According to ωB97M-V//ωB97X-D3(BJ), the gas-phase ion-pair process e⁻ + Ta(GeH3)Cl4 → TaCl4⁺ + GeH3⁻ + e⁻ (remark: not checked against measurements) has a minimum energy thermochemically required for the reaction at 0 K of 7.32 eV.

At the PBEsol level, an ordered alloy with indium at a site fraction x = 1/2 on the gallium sublattice of GaN (space group P63mc, no. 186) (B4 parent lattice, cell formula GaInN2, cell symmetry P3m1, total charge 0, complete (0001) planes of In, [0001] tensile test under uniaxial stress conditions) shows a true tensile stress at 15% strain of 29.2 GPa and a true tensile stress at 17.5% strain of 28.2 GPa.

According to scalar-relativistic r²SCAN, an isolated pair of neutral Ag and Tl atoms (lowest electronic state found, spin-unrestricted) has a net number of unpaired electrons at 0.9 Å of 2, a net number of unpaired electrons at 1 Å of 2, a net number of unpaired electrons at 1.1 Å of 2, a net number of unpaired electrons at 1.2 Å of 2, a net number of unpaired electrons at 1.3 Å of 2 and a net number of unpaired electrons at 1.4 Å of 2.

According to LC-ωPBE-D3(BJ)/SMD//B3LYP-D4, the aqueous wet-etch step in which two HF together break the Sn-O bond of the SnO2 model Sn(OH)3-OSn(OH)3 (1 M pre-complexed etchant, +3 explicit H2O, new metal-ligand bond forms first) (remark: this method missed its lab check; the metal has fewer neighbors than in many solids, so may react far more easily than its film; the metal may hold too few waters; ωB97M-V's barriers on metals are below measured ones; forms with a further bridge, which can be much lower, were left out) has a Gibbs free energy barrier at 25 °C (largest rise from the reactants or any preceding minimum) of 69.1 kJ/mol and a log10(k_Eyring/s⁻¹) per bond at 25 °C with 1 mol/L pre-associated etchant of 0.7.